## amorphous HfO$_2$–crystalline Pt interface
r2SCAN meta-GGA results
remark: a learned potential made the glass
Φ$_m$ of the separated electrode: 5.739 eV
unrelaxed W$_{sep}$: 1.366 J/m2

## amorphous ZrO$_2$–largely disordered Y$_3$Ni interface, interfacial oxygen 2 nm⁻²
r2SCAN meta-GGA results
remark: a learned potential made the glass
Φ$_m$ of the separated electrode: 3.068 eV
unrelaxed W$_{sep}$: 4.652 J/m2

## crystalline HfNb on amorphous ZrO2 with 7 O/nm² between them
r2SCAN meta-GGA results
remark: a learned potential made the glass
Φ$_m$ of the separated electrode: 3.913 eV
unrelaxed W$_{sep}$: 3.256 J/m2

## crystalline V3Nb on amorphous ZrO2 with 7 O/nm² between them
r2SCAN meta-GGA results
remark: a learned potential made the glass
Φ$_m$ of the separated electrode: 5.216 eV
unrelaxed W$_{sep}$: 3.698 J/m2

## amorphous ZrO$_2$–Zn interface
r2SCAN meta-GGA results
remark: a learned potential made the glass
Φ$_m$ of the separated electrode: 4.141 eV
unrelaxed W$_{sep}$: 0.889 J/m2

## amorphous ZrO$_2$–crystalline Ni$_3$Al interface, interfacial oxygen 7 nm⁻²
r2SCAN meta-GGA results
remark: a learned potential made the glass
Φ$_m$ of the separated electrode: 5.583 eV
unrelaxed W$_{sep}$: 3.901 J/m2

## Nb3Zn on amorphous HfO2
r2SCAN meta-GGA results
remark: a learned potential made the glass
Φ$_m$ of the separated electrode: 3.845 eV
unrelaxed W$_{sep}$: 2.277 J/m2

## amorphous HfO$_2$–crystalline Hf$_3$NbC$_4$ interface
r2SCAN meta-GGA results
remark: a learned potential made the glass
Φ$_m$ of the separated electrode: 3.452 eV
unrelaxed W$_{sep}$: 1.837 J/m2

## amorphous HfO$_2$–largely disordered AlTl interface, interfacial oxygen 4.5 nm⁻²
r2SCAN meta-GGA results
remark: a learned potential made the glass
Φ$_m$ of the separated electrode: 4.670 eV

## amorphous HfO$_2$–crystalline Pd$_3$Pt interface, interfacial oxygen 7 nm⁻²
r2SCAN meta-GGA results
remark: a learned potential made the glass
Φ$_m$ of the separated electrode: 6.398 eV
unrelaxed W$_{sep}$: 1.673 J/m2

## amorphous Al$_2$O$_3$–crystalline Ir$_3$W interface, interfacial oxygen 7 nm⁻²
r2SCAN meta-GGA results
remark: a learned potential made the glass
Φ$_m$ of the separated electrode: 6.224 eV
unrelaxed W$_{sep}$: 1.582 J/m2

## amorphous Al$_2$O$_3$–crystalline Al$_3$Tc interface
r2SCAN meta-GGA results
remark: a learned potential made the glass
Φ$_m$ of the separated electrode: 4.287 eV
unrelaxed W$_{sep}$: 2.240 J/m2

## Co3Zr on amorphous HfSiO4
r2SCAN meta-GGA results
remark: a learned potential made the glass
Φ$_m$ of the separated electrode: 3.417 eV
unrelaxed W$_{sep}$: 2.006 J/m2

## amorphous ZrO$_2$–FeSi$_3$ interface
r2SCAN meta-GGA results
remark: a learned potential made the glass
Φ$_m$ of the separated electrode: 4.756 eV
unrelaxed W$_{sep}$: 1.486 J/m2

## largely disordered NiTi on amorphous ZrO2
r2SCAN meta-GGA results
remark: a learned potential made the glass
Φ$_m$ of the separated electrode: 3.654 eV
unrelaxed W$_{sep}$: 4.253 J/m2

## amorphous ZrO$_2$–crystalline V$_3$TiN$_4$ interface, interfacial oxygen 4.5 nm⁻²
r2SCAN meta-GGA results
remark: a learned potential made the glass
Φ$_m$ of the separated electrode: 6.304 eV

## amorphous ZrO$_2$–crystalline Ir interface, interfacial oxygen 4.5 nm⁻²
r2SCAN meta-GGA results
remark: a learned potential made the glass
Φ$_m$ of the separated electrode: 6.285 eV
unrelaxed W$_{sep}$: 1.955 J/m2

## crystalline TaV on amorphous ZrO2
r2SCAN meta-GGA results
remark: a learned potential made the glass
Φ$_m$ of the separated electrode: 4.622 eV
unrelaxed W$_{sep}$: 4.099 J/m2

## amorphous HfO$_2$–crystalline Os$_3$Ti interface
r2SCAN meta-GGA results
remark: a learned potential made the glass
Φ$_m$ of the separated electrode: 4.252 eV
unrelaxed W$_{sep}$: 3.232 J/m2

## amorphous ZrO$_2$–MnZr interface
r2SCAN meta-GGA results
remark: a learned potential made the glass
Φ$_m$ of the separated electrode: 3.515 eV
unrelaxed W$_{sep}$: 3.627 J/m2

## TiZn on amorphous ZrO2
r2SCAN meta-GGA results
remark: a learned potential made the glass
Φ$_m$ of the separated electrode: 3.626 eV
unrelaxed W$_{sep}$: 3.010 J/m2

## largely disordered YZr on amorphous ZrO2 with 4.5 O/nm² between them
r2SCAN meta-GGA results
remark: a learned potential made the glass
Φ$_m$ of the separated electrode: 3.005 eV

## amorphous ZrO$_2$–largely disordered AlSc interface, interfacial oxygen 7 nm⁻²
r2SCAN meta-GGA results
remark: a learned potential made the glass
Φ$_m$ of the separated electrode: 3.431 eV

## amorphous Al$_2$O$_3$–crystalline NbScN$_2$ interface
r2SCAN meta-GGA results
remark: a learned potential made the glass
Φ$_m$ of the separated electrode: 2.420 eV
unrelaxed W$_{sep}$: 1.577 J/m2

## amorphous Al$_2$O$_3$–largely disordered Pt$_3$La interface, interfacial oxygen 4.5 nm⁻²
r2SCAN meta-GGA results
remark: a learned potential made the glass
Φ$_m$ of the separated electrode: 3.231 eV

## crystalline Zr3AlN4 on amorphous HfO2 with 7 O/nm² between them
r2SCAN meta-GGA results
remark: a learned potential made the glass
Φ$_m$ of the separated electrode: 5.136 eV

## amorphous HfO$_2$–V interface
r2SCAN meta-GGA results
remark: a learned potential made the glass
Φ$_m$ of the separated electrode: 3.894 eV
unrelaxed W$_{sep}$: 3.438 J/m2

## amorphous ZrO$_2$–crystalline Ag interface, interfacial oxygen 4.5 nm⁻²
r2SCAN meta-GGA results
remark: a learned potential made the glass
Φ$_m$ of the separated electrode: 6.098 eV
unrelaxed W$_{sep}$: 2.947 J/m2

## crystalline Mo3Rh on amorphous ZrO2 with 7 O/nm² between them
r2SCAN meta-GGA results
remark: a learned potential made the glass
Φ$_m$ of the separated electrode: 5.525 eV
unrelaxed W$_{sep}$: 2.180 J/m2

## amorphous ZrO$_2$–V$_3$Ti interface
r2SCAN meta-GGA results
remark: a learned potential made the glass
Φ$_m$ of the separated electrode: 3.810 eV
unrelaxed W$_{sep}$: 4.323 J/m2

## amorphous ZrO$_2$–crystalline TiZrN$_2$ interface, interfacial oxygen 2 nm⁻²
r2SCAN meta-GGA results
remark: a learned potential made the glass
Φ$_m$ of the separated electrode: 4.848 eV
unrelaxed W$_{sep}$: 4.127 J/m2

## Cu3Au on amorphous HfSiO4
r2SCAN meta-GGA results
remark: a learned potential made the glass
Φ$_m$ of the separated electrode: 4.451 eV
unrelaxed W$_{sep}$: 0.571 J/m2